compound  symmetry  system  functional  remark  phonon-limited resistivity at 300 K [μΩ cm]  measured
body-centered cubic Li  -  -  DFT (r2SCAN)  -  10  resistivity = 8.55 μΩ cm (273 K, conductivity)
rock-salt ZrN  Fm3̄m, cubic  at 16 GPa  DFT (PBEsol)  doubtful  9  ZrN (cubic (A1), Fm-3m) at ambient pressure: resistivity = 13.6 μΩ cm
face-centered cubic Ti  -  at 8 GPa  DFT (PBEsol)  -  32  Ti (hexagonal) at ambient pressure: resistivity = 42 μΩ cm (ideal (bulk) value)
hexagonal LaZn₅  P6/mmm, hexagonal  -  DFT (r2SCAN)  -  31  -
rock-salt TiN  Fm3̄m, cubic  at 6 GPa  DFT (PBEsol)  -  13  TiN (rock-salt, Fm-3m) at ambient pressure: resistivity = 25 μΩ cm